pristine Si(001)(2×1), band of the Si-N stretch of NH2 bonded to Si (mixed with the motion of the slab's own bonds; one mode per cell) at the reacting site after the step NH3(g) → NH2* + H* (at the two atoms of one dimer (bare Si and bare Si)), lateral cell size 2.4 nm² | rev-vdW-DF2 (remark: the product may have lower forms) | ω$_{harm}$ 810 1/cm
dried amorphous SiO$_{2}$ with strained, exposed Si sites and 1.4 free OH/nm², band of the symmetric Hf-Cl stretch of Cl bonded to Hf (one mode per cell) at the reacting site after the step O-H* + HfCl4 → O-HfCl3* + HCl, lateral cell size 1.5 nm² | DFT-PBEsol (remark: such values missed their lab check in r2SCAN+rVV10; one small patch, and a learned potential made the glass; the product may have lower forms) | ω$_{harm}$ 377 1/cm